crystal  symmetry  case  functional  CO adsorption energy (HSE06) [eV]
tetragonal BiCuOSe  P4/nmm  (102)-oriented surface  the study of adsorption in HSE06 (starting from r2SCAN+rVV10's structures)  -0.53
tetragonal CuLaOSe  P4/nmm  (102)-oriented surface  the study of adsorption in HSE06 (starting from r2SCAN+rVV10's structures)  -0.45
tetragonal BiOPrSe₂  P4/nmm  (001)-oriented surface  the study of adsorption in HSE06 (starting from PBEsol's structures)  -0.01
delafossite CuGaO₂  R3̄m  (011̄2)-oriented surface  the study of adsorption in HSE06 (starting from r2SCAN's structures)  -0.15
3R-AlCuO₂  -  (011̄2)-oriented surface  the study of adsorption in HSE06 (starting from r2SCAN's structures)  -0.23